DFT results

Compound & System & Theory & Remark & 0 K thermochemical threshold energy [eV] \\
\hline
CuCl + Cl⁻ channel of DEA to gaseous CuCl$_2$ & - & r²SCAN-D4//ωB97X-D3(BJ) & not checked against measurements; the double hybrid and the other functionals disagree & -0.37 \\
gas-phase ion-pair formation e⁻ + GeH2(OMe) → GeH2⁻ + OCH3⁺ (rearranged) + e⁻ & - & PBE0-D3(BJ)//ωB97X-D3(BJ) & not checked against measurements & 8.78 \\
the gas-phase dissociative ionization e⁻ + RuH2(CO) → RuH2 + CO⁺ + 2 e⁻ & - & CCSD(T)//ωB97X-D3(BJ) & not checked against measurements & 16.51 \\
gas-phase dissociative ionization e⁻ + InMe2Et → InMe2⁺ + C2H5 + 2 e⁻ & - & CCSD(T)//ωB97X-D3(BJ) & not checked against measurements & 8.36 \\
the gas-phase dissociative ionization e⁻ + HfCl3Br → HfCl3⁺ + Br + 2 e⁻ & - & PBE0-D3(BJ)//ωB97X-D3(BJ) & not checked against measurements & 12.26 \\
electron-impact fragmentation of SbClBr gas into the cation SbBr⁺ and the atomic anion Cl⁻ & - & ωB97M-V//ωB97X-D3(BJ) & not checked against measurements & 7.82 \\
gas-phase dissociative ionization e⁻ + Zn(allyl)Me → Zn(allyl)⁺ + CH3 + 2 e⁻ & - & CCSD(T)//ωB97X-D3(BJ) & not checked against measurements & 10.08 \\
electron-attachment-induced SH loss from gas-phase TeCl(SH) giving TeCl⁻ & - & CCSD(T)//ωB97X-D3(BJ) & not checked against measurements & -0.14 \\
gas-phase dissociative electron attachment e⁻ + LaMeCl2 → LaMeCl + Cl⁻ & - & B2GP-PLYP-D3(BJ)//ωB97X-D3(BJ) & not checked against measurements & 1.73 \\
gas-phase dissociative ionization e⁻ + CH2SiMe3 → CH3Si(CH2)CH3⁺ + CH3 + 2 e⁻ & parent molecule: trimethylsilylmethyl radical & B2GP-PLYP-D3(BJ)//ωB97X-D3(BJ) & not checked against measurements & 9.88 \\
the gas-phase dissociative ionization e⁻ + TaCl2(NMe2) → TaCl2 + NMe2⁺ + 2 e⁻ & - & ωB97M-V//ωB97X-D3(BJ) & not checked against measurements; a ground state's spin is unsure; spin-contaminated; the ion is taken intact, though it has a lower isomer & 12.92 \\
the gas-phase ion-pair formation e⁻ + WI6 → WI5⁺ + I⁻ + e⁻ & - & ωB97M-V//ωB97X-D3(BJ) & not checked against measurements; a ground state's spin is unsure; the neutral has a lower form & 5.48 \\
gas-phase dissociative ionization e⁻ + AlMe(Me-amd) → AlMe⁺ + Me-amd + 2 e⁻ & Me-amd: N,N'-dimethylacetamidinato & ωB97M-V//ωB97X-D3(BJ) & not checked against measurements & 10.93 \\
process COBr$_2$(g) + e⁻ → COBr(g) + Br⁺(g) + 2e⁻ & - & PBE0-D3(BJ)//ωB97X-D3(BJ) & not checked against measurements & 14.25 \\
the gas-phase dissociative ionization e⁻ + BCl(OH)2 → BCl(OH)⁺ + OH + 2 e⁻ & - & PBE0-D3(BJ)//ωB97X-D3(BJ) & not checked against measurements & 13.27 \\
the gas-phase dissociative ionization e⁻ + CFBr2I → CFBrI⁺ + Br + 2 e⁻ & - & ωB97M-V//ωB97X-D3(BJ) & - & 10.23 \\
the gas-phase ion-pair formation e⁻ + SiEt2Cl2 → SiEt2Cl⁺ + Cl⁻ + e⁻ & - & PBE0-D3(BJ)//ωB97X-D3(BJ) & not checked against measurements & 7.89 \\
electron-impact fragmentation of HfClBr$_3$ gas into the cation HfBr$_3$⁺ and the atomic anion Cl⁻ & - & r²SCAN-D4//ωB97X-D3(BJ) & not checked against measurements & 9.24 \\
the gas-phase ion-pair formation e⁻ + CHF=CH → CHFC⁺ + H⁻ + e⁻ & parent molecule: 2-fluorovinyl radical & CCSD(T)//ωB97X-D3(BJ) & not checked against measurements & 14.36 \\
the gas-phase dissociative electron attachment e⁻ + BMe2(OiPr) → BMe2 + OiPr⁻ & - & CCSD(T)//ωB97X-D3(BJ) & not checked against measurements & 4.15 \\
gas-phase dissociative electron attachment e⁻ + SiMe2(NHtBu) → SiMe2 + NHtBu⁻ & - & PBE0-D3(BJ)//ωB97X-D3(BJ) & not checked against measurements & 2.65 \\
gas-phase dissociative ionization e⁻ + SiCpF → SiCp⁺ + F + 2 e⁻ & - & r²SCAN-D4//ωB97X-D3(BJ) & not checked against measurements & 11.29 \\
gas-phase ion-pair formation e⁻ + GeH2(NMe2) → GeH2⁻ + NMe2⁺ + e⁻ & - & r²SCAN-D4//ωB97X-D3(BJ) & not checked against measurements; a ground state's spin is unsure; the ion is taken intact, though it has a lower isomer & 9.47 \\
the gas-phase dissociative electron attachment e⁻ + CuHCl → CuH + Cl⁻ & - & CCSD(T)//ωB97X-D3(BJ) & not checked against measurements & -1.14 \\
the gas-phase dissociative ionization e⁻ + InHEt2 → InEt2 + H⁺ + 2 e⁻ & - & PBE0-D3(BJ)//ωB97X-D3(BJ) & not checked against measurements & 16.48 \\
the gas-phase dissociative ionization e⁻ + SiMe3(nPr) → SiMe3⁺ + nPr + 2 e⁻ & - & CCSD(T)//ωB97X-D3(BJ) & not checked against measurements & 10.07 \\
electron-induced heterolytic dissociation MoCl(CO)$_5$ → MoCl(CO)$_4$⁻ + CO⁺ in the gas phase & - & PBE0-D3(BJ)//ωB97X-D3(BJ) & not checked against measurements & 11.67 \\
the gas-phase dissociative electron attachment e⁻ + TaI2 → TaI + I⁻ & - & CCSD(T)//ωB97X-D3(BJ) & not checked against measurements; a ground state's spin is unsure & 1.06 \\
gas-phase dissociative ionization e⁻ + guan → CH3CHNC(N(CH3)2)NCH(CH3)2 + CH3⁺ + 2 e⁻ & parent molecule: the neutral radical of the N,N'-diisopropyl-2-dimethylamidoguanidinato ligand & r²SCAN-D4//ωB97X-D3(BJ) & not checked against measurements & 11.04 \\
gas-phase ion-pair formation e⁻ + NsBu2 → CH3CHNCH(CH3)CH2CH3⁺ + C2H5⁻ + e⁻ & parent molecule: di-sec-butylaminyl radical & r²SCAN-D4//ωB97X-D3(BJ) & not checked against measurements & 9.27 \\
gas-phase ion-pair formation e⁻ + NEtMe2 → NEtMe⁺ (rearranged) + CH3⁻ + e⁻ & parent molecule: ethyldimethylamine & r²SCAN-D4//ωB97X-D3(BJ) & not checked against measurements & 8.34 \\
process SiCl(NCO)(g) + e⁻ → Si(NCO)(g) + Cl⁺(g) + 2e⁻ & - & B2GP-PLYP-D3(BJ)//ωB97X-D3(BJ) & not checked against measurements & 17.27 \\